First-principles data

We ran r²SCAN on Hf$_{2}$ZrIr$_{9}$ in P4/mmm and found that its shortest Ir–Ir distance is 2.78 Å, its first-neighbor distance r(Hf–Ir) is 2.79 Å and its first-neighbor distance r(Zr–Ir) is 2.79 Å.

We ran r²SCAN on Li$_{3}$Ag$_{2}$NpS$_{6}$ in C2/m and found that its first-neighbor distance r(Ag–S) is 2.55 Å, its first-neighbor distance r(Np–S) is 2.55 Å and its first-neighbor distance r(Li–S) is 2.56 Å.

We ran r²SCAN on TiFeRhIn in F$\bar{4}$3m and found that its first-neighbor distance r(Fe–In) is 2.70 Å, its first-neighbor distance r(Rh–In) is 2.70 Å and its first-neighbor distance r(Ti–Fe) is 2.70 Å.

We ran r²SCAN on Ca12Au5N2 in C2/m and found that its first-neighbor distance r(Ca–N) is 2.42 Å and its first-neighbor distance r(Ca–Au) is 2.95 Å.

When BaAgBi$_{3}$ in Pmn2$_{1}$ is calculated with r2SCAN+rVV10, the first-neighbor distance r(Ag–Bi) is 2.85 Å and the first-neighbor distance r(Ba–Bi) is 3.42 Å.

We ran r²SCAN on CaAuSi in P$\bar{6}$m2 and found that its first-neighbor distance r(Au–Si) is 2.45 Å and its first-neighbor distance r(Ca–Au) is 3.23 Å.

We ran r²SCAN on La$_{4}$Cu$_{2}$N in C2/m and found that its first-neighbor distance r(La–N) is 2.57 Å and its shortest Cu–Cu distance is 2.64 Å.

When CaMg$_{14}$Bi in Amm2 is calculated with r²SCAN, the shortest Mg–Mg distance is 3.11 Å and the first-neighbor distance r(Ca–Bi) is 3.18 Å.

When Tl$_{2}$Ta$_{2}$(HP$_{5}$O$_{16}$)(PO$_{4}$)$_{2}$ in P2$_{1}$/m is calculated with r²SCAN, the first-neighbor distance r(H–O) is 0.99 Å, the first-neighbor distance r(P–O) is 1.46 Å, the first-neighbor distance r(Ta–O) is 1.93 Å and the first-neighbor distance r(Tl–O) is 2.75 Å.

We ran r2SCAN+rVV10 on Al$_{2}$TeSeCl$_{2}$ in Cm and found that its first-neighbor distance r(Al–Cl) is 2.11 Å, its first-neighbor distance r(Al–Se) is 2.46 Å and its first-neighbor distance r(Al–Te) is 2.62 Å.

We ran r²SCAN on MgHgS$_{2}$ in Cm and found that its first-neighbor distance r(Hg–S) is 2.38 Å and its first-neighbor distance r(Mg–S) is 2.50 Å.

We ran r²SCAN on Hf$_{2}$Co$_{2}$In in P4/mbm and found that its shortest Co–Co distance is 2.42 Å, its first-neighbor distance r(Hf–Co) is 2.68 Å and its first-neighbor distance r(Co–In) is 2.86 Å.

When C$_{16}$H$_{11}$N$_{3}$PtS$_{4}$ in P$\bar{1}$ is calculated with r2SCAN+rVV10, the first-neighbor distance r(C–H) is 1.07 Å, the shortest C–C distance is 1.20 Å, the first-neighbor distance r(C–N) is 1.27 Å, the first-neighbor distance r(C–S) is 1.74 Å and the first-neighbor distance r(Pt–N) is 2.04 Å.

When BaSmCl$_{5}$ in C2/c is calculated with r2SCAN+rVV10, the first-neighbor distance r(Sm–Cl) is 2.76 Å and the first-neighbor distance r(Ba–Cl) is 3.17 Å.

When BaP$_{3}$ in C2/m is calculated with r²SCAN, the shortest P–P distance is 2.20 Å and the first-neighbor distance r(Ba–P) is 3.19 Å.

We ran r2SCAN+rVV10 on TaOBrCl2 in C2/m and found that its first-neighbor distance r(Ta–O) is 1.91 Å, its first-neighbor distance r(Ta–Cl) is 2.28 Å and its first-neighbor distance r(Ta–Br) is 2.42 Å.